Task: estimate the Stillinger-Weber (force field) result for CdZnS2 (space group P3m1).
Answer: energy relative to the P63mc structure 0.00 meV/atom

Task: estimate the Tersoff (force field) result for tetragonal CSi (space group No. 136).
Answer: energy relative to the P63mc structure 236.3 meV/atom

Task: estimate the DFT (PBEsol) result for hexagonal BaO (space group No. 194).
Answer: energy relative to the P63mc structure -50.09 meV/atom

Task: estimate the HSE06 hybrid DFT result for CaAuAs (space group P-62m) (remark: doubtful: it includes the strain energy of another functional's geometry).
Answer: energy relative to the P63mc structure 57.06 meV/atom

Task: estimate the HISS result for ZrNbAlC (space group P-6m2) (remark: doubtful: it includes the strain energy of another functional's geometry).
Answer: energy relative to the P63mc structure 7.66 meV/atom

Task: estimate the DFT-LDA result for cubic BaO$_{3}$Pd (space group No. 221) (remark: doubtful: it includes the strain energy of another functional's geometry).
Answer: energy relative to the P63mc structure 122.9 meV/atom

Q: What does r2SCAN meta-GGA give for rhombohedral CaClNSr (space group No. 166)?
A: The energy relative to the P63mc structure is -4.76 meV/atom.